Simulation summary

Q: What does HSE06 hybrid DFT give for the (110) surface of PtNiAl2 (Fm-3m) (4.2 Å film)?
A: The work function is 4.88 eV.

Task: estimate the HSE06 hybrid DFT result for CaMgAu2(110) surface (P4/mmm) (12.1 Å slab).
Answer: work function 3.33 eV

Q: What does r2SCAN+SOC give for a neutral vacant Mo site in Sc3MoN4 (P2/c) (calculated in a cell of 32 atoms)?
A: The density of states N(E) averaged over approximately EF ± 0.4 eV is 0.186 states/eV per atom.

Task: estimate the r2SCAN+D3(BJ) result for a free-standing 2D crystal of ordered ZrSe0.5Te1.5 (Pm) (1-layer).
Answer: density of states N(E) averaged over approximately EF ± 0.2 eV 0.180 states/eV per atom

Task: estimate the r2SCAN-L result for a neutral Ti antisite on the W site in TiTaWMo (F-43m) (32 atoms per supercell, pure elements as reference) (remark: doubtful: it includes the strain energy of another functional's geometry).
Answer: formation enthalpy 0.08 eV

Q: What does TM give for Ti2MnRh2AuAlGa (I2_12_12_1) (remark: doubtful: it includes the strain energy of another functional's geometry)?
A: The enthalpy of mixing ΔH_mix from the P-4m2 end members Ti2MnRh2AuGa2 and Ti2MnRh2AuAl2 is -0.396 meV per atom.

Q: What does MACE-MPA-0 (machine-learned potential) give for Ag6Al (R-3)?
A: The single-crystal elastic constant C44 is 19.35 GPa, the νH is 0.381, the longitudinal wave velocity of the polycrystalline aggregate is 3.479 km/s, the transverse acoustic velocity vT in polycrystalline form is 1.527 km/s and the ΘD (elastic) is 197.4 K.

Task: estimate the MACE-MPA-0 (machine-learned potential) result for LaPd2Sb2(100) surface (P4/nmm) (9.3 Å slab).
Answer: γ_surf 0.68 J/m2